First-principles data

GaAs, H$_{i}$, minimum-energy configuration at every charge state
functional: HSE
lowest eigenvalue of the elastic dipole tensor in charge state +1, with the Fermi level at the VBM (positive for lattice expansion): 4.6 eV
P$_{2}$ (principal elastic dipole components ordered P$_{1}$ ≤ P$_{2}$ ≤ P$_{3}$, positive = expansive), q = +1, E$_{F}$ = E$_{VBM}$: 4.6 eV
largest eigenvalue of the defect force-dipole tensor at charge +1, with the Fermi level at the valence band edge (positive when the defect expands the lattice): 8.5 eV

C (space group Fd-3m), O$_{i}$, minimum-energy configuration at every charge state
functional: DD-r²SCAN
lowest eigenvalue of the elastic dipole tensor in charge state 0 (positive for lattice expansion): 7.2 eV
intermediate principal elastic dipole component, charge 0 (sign convention: positive = expansive): 10.3 eV
maximum eigenvalue of the elastic dipole tensor P$_{ij}$ for q = 0 (positive = expansive): 68.5 eV

θ-Al$_{2}$O$_{3}$ (space group C2/m), (F$_{O}$–N$_{O}$) defect complex, minimum-energy configuration at every charge state
functional: HSE
remark: not checked against measurements
lowest eigenvalue of the elastic dipole tensor in charge state -2, with the Fermi level at the VBM (positive for lattice expansion): 8.4 eV
P$_{2}$ (principal elastic dipole components ordered P$_{1}$ ≤ P$_{2}$ ≤ P$_{3}$, positive = expansive), q = -2, E$_{F}$ = E$_{VBM}$: 12.8 eV
largest eigenvalue of the defect force-dipole tensor at charge -2, with the Fermi level at the valence band edge (positive when the defect expands the lattice): 14.8 eV

ZnGaInO$_{4}$ (space group P2/m), Cr$_{Ga}$, cations ordered, energetically most favourable configuration at each charge
functional: DD-r²SCAN
remark: the supercell may bias an open shell's anisotropy; not checked against measurements
lowest eigenvalue of the elastic dipole tensor in charge state 0 (positive for lattice expansion): -0.1 eV
intermediate principal elastic dipole component, charge 0 (sign convention: positive = expansive): 0.3 eV
maximum eigenvalue of the elastic dipole tensor P$_{ij}$ for q = 0 (positive = expansive): 4.8 eV

beta-Ga$_{2}$O$_{3}$, Zn$_{i}$, at the lowest point of the migration energy curve
functional: r²SCAN
remark: a rival form or path lies close; not checked against measurements
lowest eigenvalue of the elastic dipole tensor in charge state +2, with the Fermi level at the VBM (positive for lattice expansion): 9.9 eV
P$_{2}$ (principal elastic dipole components ordered P$_{1}$ ≤ P$_{2}$ ≤ P$_{3}$, positive = expansive), q = +2, E$_{F}$ = E$_{VBM}$: 17.1 eV
largest eigenvalue of the defect force-dipole tensor at charge +2, with the Fermi level at the valence band edge (positive when the defect expands the lattice): 22.5 eV

monoclinic HfO$_{2}$, (C$_{O}$–N$_{O}$) defect complex, minimum-energy configuration at every charge state
functional: HSE
remark: the supercell may bias an open shell's anisotropy; not checked against measurements
lowest eigenvalue of the elastic dipole tensor in charge state +2, with the Fermi level at the VBM (positive for lattice expansion): 1.2 eV
P$_{2}$ (principal elastic dipole components ordered P$_{1}$ ≤ P$_{2}$ ≤ P$_{3}$, positive = expansive), q = +2, E$_{F}$ = E$_{VBM}$: 2.4 eV
largest eigenvalue of the defect force-dipole tensor at charge +2, with the Fermi level at the valence band edge (positive when the defect expands the lattice): 7.6 eV

GaN, Pt$_{i}$, at the lowest point of the migration energy curve
functional: GGA-PBEsol
remark: not checked against measurements
lowest eigenvalue of the elastic dipole tensor in charge state 0 (positive for lattice expansion): 22.9 eV
intermediate principal elastic dipole component, charge 0 (sign convention: positive = expansive): 23.4 eV
maximum eigenvalue of the elastic dipole tensor P$_{ij}$ for q = 0 (positive = expansive): 32.8 eV

4H-SiC (space group P63mc), S on Si's site, in its lowest form at each charge
functional: r²SCAN
remark: not checked against measurements
lowest eigenvalue of the elastic dipole tensor in charge state +2, with the Fermi level at the VBM (positive for lattice expansion): -10.1 eV
P$_{2}$ (principal elastic dipole components ordered P$_{1}$ ≤ P$_{2}$ ≤ P$_{3}$, positive = expansive), q = +2, E$_{F}$ = E$_{VBM}$: -1.0 eV
largest eigenvalue of the defect force-dipole tensor at charge +2, with the Fermi level at the valence band edge (positive when the defect expands the lattice): -1.0 eV

beta-Si$_{3}$N$_{4}$, (O$_{N}$–P$_{Si}$) defect complex, minimum-energy configuration at every charge state
functional: DD-r²SCAN
remark: not checked against measurements
lowest eigenvalue of the elastic dipole tensor in charge state 0 (positive for lattice expansion): -8.8 eV
intermediate principal elastic dipole component, charge 0 (sign convention: positive = expansive): 0.5 eV
maximum eigenvalue of the elastic dipole tensor P$_{ij}$ for q = 0 (positive = expansive): 7.4 eV

Si, (N$_{Si}$–C$_{i}$) defect complex, minimum-energy configuration at every charge state
functional: r²SCAN
lowest eigenvalue of the elastic dipole tensor in charge state 0 (positive for lattice expansion): -23.4 eV
intermediate principal elastic dipole component, charge 0 (sign convention: positive = expansive): -11.9 eV
maximum eigenvalue of the elastic dipole tensor P$_{ij}$ for q = 0 (positive = expansive): -1.3 eV

alpha-quartz SiO$_{2}$, Au$_{i}$, minimum-energy configuration at every charge state
functional: HSE
remark: not checked against measurements
lowest eigenvalue of the elastic dipole tensor in charge state +1, with the Fermi level at the VBM (positive for lattice expansion): 3.2 eV
P$_{2}$ (principal elastic dipole components ordered P$_{1}$ ≤ P$_{2}$ ≤ P$_{3}$, positive = expansive), q = +1, E$_{F}$ = E$_{VBM}$: 3.8 eV
largest eigenvalue of the defect force-dipole tensor at charge +1, with the Fermi level at the valence band edge (positive when the defect expands the lattice): 6.9 eV

ZrHfO$_{4}$ (space group Pc), (W$_{Hf}$–Vac$_{Hf}$) defect complex, ordered alloy, ground-state structure in each charge state
functional: HSE
remark: not checked against measurements
lowest eigenvalue of the elastic dipole tensor in charge state -2, with the Fermi level at the VBM (positive for lattice expansion): 0.9 eV
P$_{2}$ (principal elastic dipole components ordered P$_{1}$ ≤ P$_{2}$ ≤ P$_{3}$, positive = expansive), q = -2, E$_{F}$ = E$_{VBM}$: 7.3 eV
largest eigenvalue of the defect force-dipole tensor at charge -2, with the Fermi level at the valence band edge (positive when the defect expands the lattice): 8.7 eV

AlN, (Ca$_{Al}$–Vac$_{Al}$) defect complex, at the lowest point of the migration energy curve
functional: r²SCAN
remark: the pair may not be bound; not checked against measurements
lowest eigenvalue of the elastic dipole tensor in charge state -4, with the Fermi level at the VBM (positive for lattice expansion): -7.2 eV
P$_{2}$ (principal elastic dipole components ordered P$_{1}$ ≤ P$_{2}$ ≤ P$_{3}$, positive = expansive), q = -4, E$_{F}$ = E$_{VBM}$: 43.7 eV
largest eigenvalue of the defect force-dipole tensor at charge -4, with the Fermi level at the valence band edge (positive when the defect expands the lattice): 44.3 eV

C54-TiSi$_{2}$, Sb$_{Ti}$
functional: GGA-PBEsol
remark: not checked against measurements
lowest principal value of the force dipole tensor (positive when it dilates the crystal): 6.4 eV
intermediate principal elastic dipole component (sign convention: positive = expansive): 9.3 eV
largest eigenvalue of the defect force-dipole tensor (positive when the defect expands the lattice): 20.6 eV

baddeleyite (ZrO$_{2}$), Mg$_{Zr}$, minimum-energy configuration at every charge state
functional: DD-r²SCAN
remark: not checked against measurements
lowest eigenvalue of the elastic dipole tensor in charge state -2, with the Fermi level at the VBM (positive for lattice expansion): -2.9 eV
P$_{2}$ (principal elastic dipole components ordered P$_{1}$ ≤ P$_{2}$ ≤ P$_{3}$, positive = expansive), q = -2, E$_{F}$ = E$_{VBM}$: -0.8 eV
largest eigenvalue of the defect force-dipole tensor at charge -2, with the Fermi level at the valence band edge (positive when the defect expands the lattice): 7.2 eV

bixbyite In$_{2}$O$_{3}$, (Al$_{In}$–H$_{i}$) defect complex, minimum-energy configuration at every charge state
functional: r²SCAN
remark: not checked against measurements
lowest eigenvalue of the elastic dipole tensor in charge state +1, with the Fermi level at the VBM (positive for lattice expansion): -10.3 eV
P$_{2}$ (principal elastic dipole components ordered P$_{1}$ ≤ P$_{2}$ ≤ P$_{3}$, positive = expansive), q = +1, E$_{F}$ = E$_{VBM}$: -8.7 eV
largest eigenvalue of the defect force-dipole tensor at charge +1, with the Fermi level at the valence band edge (positive when the defect expands the lattice): -6.5 eV